HISS run on Ge DB (O_3 back-bonds) with added H near the GeO₂/Ge(111) interface, depth in a-GeO₂ = 5.9 Å, relative to interface 2 (remark: one site in one model; shallow levels aren't counted; a lower structure may be missing) finished: charge state of lowest formation energy over the whole Ge band gap = 0.00 e
r2SCAN meta-GGA run on an O vacancy near the interface of HfO2 on Ge(001), 2.4 Å into the amorphous HfO2 from interface 1, the upper (001) face of Ge against HfO2, at a site bonded to 3 Hf (remark: one site in one model; shallow levels aren't counted; a lower structure may be missing) finished: charge state of lowest formation energy over the whole Ge band gap = 2 e
TASK run on oxygen vacancy (V_O) in the vicinity of the SiO₂/Ge(001) interface, 0.4 Å into the Ge from interface 2, at a site bonded to 2 Ge (remark: one site in one model; shallow levels aren't counted) finished: charge state of lowest formation energy over the whole Ge band gap = 0.00 e